{"compound": "(1 0 0) Rh2UGe2 surface", "space_group": "P4/nmm", "system": "t_film = 4.1 Å", "method": "r2SCAN", "remark": "not the ground state", "density of states within about 0.2 eV of the Fermi energy [states/eV per atom]": 0.608, "spin polarization P close to the Fermi level [%]": 36.62, "maximum local spin moment [μB]": 2.173}
{"compound": "SnAg2MgSe4", "space_group": "I-42m", "system": "As substitutional on Se, 5% As-doped", "method": "r2SCAN", "net magnetic moment of the simulation cell (spin only) [μB]": 1, "maximum local spin moment [μB]": 0.313}
{"compound": "Mg2GeO4", "space_group": "R-3", "method": "PBEsol+D3(BJ)", "calculated band gap [eV]": 3.3, "experimental value": "Mg2GeO4 (spinel, Fd-3m): optical gap 5.1 eV (film, spectroscopic ellipsometry)"}
{"compound": "Mo3TaSe7Te", "space_group": "P3m1", "system": "neutral antisite Se on the Mo sublattice (site 2 of 3), 36 atoms/cell", "method": "r2SCAN+SOC", "density of states within about 0.4 eV of the Fermi energy [states/eV per atom]": 0.298}